Crystal; Symmetry; System; Method; Remark; Result
GaBAs₂; P3m1; neutral As vacancy (V(As)) (next to 1 B and 3 Ga), supercell of 36 atoms; r2SCAN+D4; doubtful: the moment doesn't fit the electron count, so bands are partly filled on this k-mesh; calculated gap between filled and empty levels 0.000 eV
CdHgSTe; Pm; neutral Cd vacancy (V(Cd)) (next to 2 S and 2 Te), 24-atom supercell, referenced to the pure elements; PET-OMat-S (machine-learned potential); -; formation energy 2.40 eV
Pd7Ag5; Pmm2; Pt substituting for Pd (site 1 of 5), 1 in 21; LDA; doubtful: it includes the strain energy of another functional's geometry; substitution energy 0.05 eV
La-Pd-Ga compound LaPd₂Ga; R3̄m; (112̄0)-oriented surface, 13.1 Å thick film; HISS; -; density of states within about 0.2 eV of the Fermi level 0.485 states/eV per atom
SnGe₁₄C; P3m1; neutral Ge vacancy (V(Ge)) (site 11 of 14), 48-atom supercell, referenced to the pure elements; r2SCAN; -; formation energy 2.78 eV
Ta₂SnO₆ (tantalum tin oxide); C2/m; (110)-oriented surface, 3.5 Å thick film; HISS+SOC; doubtful: the cell's symmetry or starting geometry may have kept it from a lower structure; calculated smallest direct gap 4.021 eV
Tl2PdClBr3; Amm2; (010) surface, 10.1 Å film; PBEsol; -; electron affinity 4.09 eV
LaIrCoSi₂ (lanthanum iridium cobalt silicide); I4̄m2; -; PBEsol; -; density of states within about 0.4 eV of the Fermi level 0.574 states/eV per atom
alpha-CaB₂H₈; Fddd; neutral interstitial Ca (Caᵢ), supercell of 44 atoms; AM05; doubtful; "net spin moment of the cell 0.444 μB; largest spin moment on one atom 0.086 μB"
YAM (yttrium aluminium monoclinic); -; -; PBEsol; -; formation energy -3.46 eV per atom
Be4Sn4P4Bi3Sb; P1; -; SCAN+rVV10; doubtful: it includes the strain energy of another functional's geometry; energy of mixing from BeSnPBi and BeSnPSb in the Cc structure 1.092 meV/atom
Hf-Zr-Ti-Ag compound Hf₃Zr₂TiAg₆; Cmm2; -; LDA; -; volume 17.9 Å³ per atom
ScW; P4/nmm; (100) surface, 11.2 Å film; HSE06; -; work function 3.40 eV
NbTi₅Si₆ (niobium titanium silicide); Immm; Al substituting for Si (Al(Si)) (site 1 of 3), site fraction 1/12; HSE06; -; density of states within about 0.4 eV of the Fermi level 0.407 states/eV per atom
DyCuOSe; P4/nmm; -; PBEsol+SOC; not the ground state; "density of states within about 0.2 eV of the Fermi level 1.600 states/eV per atom; largest spin moment on one atom 4.672 μB; largest orbital moment on one atom, in size 2.897 μB"
CaAuAs (calcium gold arsenide); P6̄m2; (112̄0)-oriented surface, 19.5 Å thick film; HSE06; doubtful: it includes the strain energy of another functional's geometry; surface energy 0.80 J/m²
3R delafossite YCuO₂; -; Nb substituting for Cu (Nb(Cu)), 25% Nb substitution; r2SCAN; -; net spin moment of the cell 2 μB
w-BN; P63mc; Ni substituting for B, 1 in 36; LDA; -; "net spin moment of the cell 3 μB; largest spin moment on one atom 1.474 μB"
Fe2Pt5Ni3; P4/mmm; -; PBEsol; -; bulk modulus 238 GPa
GaAl3As2Sb2; P3m1; Hg substituting for Ga, 1 in 4; SCAN; -; calculated gap between filled and empty levels 0.000 eV
Zn-Al compound ZnAl₃; P4/mmm; (110)-oriented surface, 10.0 Å thick film; HISS; doubtful; density of states within about 0.2 eV of the Fermi level 0.268 states/eV per atom
Sr-Au-Ag-Ga compound Sr₂Au₄AgGa₃; C222; neutral Ag-on-Au antisite defect (Ag(Au)) (site 1 of 3), 30-atom supercell, referenced to the pure elements; PET-OMat-S (machine-learned potential); -; formation energy 0.53 eV
SrPdSb (strontium palladium antimonide); P6̄m2; -; PET-OMat-S (machine-learned potential); -; lowest optical phonon at the zone centre (negative if imaginary) 56.46 cm⁻¹
VNb₄O₁₂ (vanadium niobium oxide); P1; -; HISS; doubtful; calculated widest gap near the Fermi level 4.242 eV